In the lab, Cu (Fm-3m) shows a mean surface energy of 1.65 J/m². According to GGA-PBE, the hcp copper (0001) surface (14.9 Å film) has a surface energy of 1.24 J/m².

At the r²SCAN level, the Au2 Ga2 In1 (0001) surface (P6_3/mmc, hexagonal) (6.6 Å film) (remark: doubtful: it includes the strain energy of another functional's geometry) shows a surface energy of 0.70 J/m².

At the LDA level, the Ge3 S1 Se1 Te1 (11-20) surface (P3m1, trigonal) (9.9 Å film) (remark: doubtful: it includes the strain energy of another functional's geometry) shows a surface energy of 0.48 J/m².

At the PET-OMat-S (machine-learned potential) level, the Ni1 Pd1 Si2 (010) surface (Pmc2_1, orthorhombic) (5.8 Å film) shows a surface energy of 1.54 J/m².

At the revPBE+D3(BJ) level, the As1 Li1 Se2 (010) surface (Cc, monoclinic) (8.1 Å film) (remark: doubtful: it includes the strain energy of another functional's geometry) shows a surface energy of 0.54 J/m².

According to MACE-MPA-0 (machine-learned potential), the H1 In1 O2 (100) surface (Pmn2_1, orthorhombic) (10.0 Å film) has a surface energy of 1.13 J/m².

According to GGA-PBEsol, the (001) face of HfSe2 (hafnium diselenide) (P2_1/c, monoclinic) (6.5 Å film) has a surface energy of 0.43 J/m².

At the LDA level, the (100) surface of SmPd2Ga2 (I4/mmm) (4.1 Å film) shows a surface energy of 1.35 J/m².